Simulation summary

The (031) surface of Hf<sub>8</sub>Ni<sub>4</sub>N (space group Imma) (nonmagnetic calculation) was studied in r2SCAN, where its surface energy equals 2.27 J/m². Within r2SCAN, the (100) surface of ZnAl<sub>2</sub>GeN<sub>4</sub> (space group Pmn2<sub>1</sub>) is found to have a surface energy of 2.21 J/m². Within r2SCAN, the (110) surface of Au2Ga2Te3Se (space group C2) is found to have a surface energy of 0.17 J/m². The (001) surface of LaNb<sub>2</sub>Ge<sub>2</sub> (space group I4/mmm) was studied in r2SCAN, where its surface energy equals 1.58 J/m². The (11-26) surface of ZnGe(SO4)3 (space group R3c) was studied in r2SCAN (remark: may be polar), where its surface energy equals 0.65 J/m². The (112) surface of NbW2Mo8 (space group C2/m) was studied in r2SCAN, where its surface energy equals 3.08 J/m². The (10-11) surface of K3Ta3O6(BO3)2 (space group P-62m) was studied in r2SCAN, where its surface energy equals 1.19 J/m². Within r2SCAN, the (100) surface of BaAg<sub>2</sub>GeS<sub>4</sub> (space group I-42m) is found to have a surface energy of 0.36 J/m². Within r2SCAN, the (001) surface of LaRuGe2 (space group P21/m) is found to have a surface energy of 1.07 J/m². The (310) surface of GaMoO<sub>3</sub> (space group C2/c) was studied in r2SCAN+U, where its surface energy equals 1.28 J/m². The (130) surface of Mg<sub>3</sub>Ir<sub>2</sub>P<sub>2</sub> (space group Cmcm) was studied in r2SCAN, where its surface energy equals 1.08 J/m². The (10-11) surface of Er<sub>5</sub>HgTl<sub>3</sub> (space group P6<sub>3</sub>/mcm) was studied in r2SCAN, where its surface energy equals 1.11 J/m².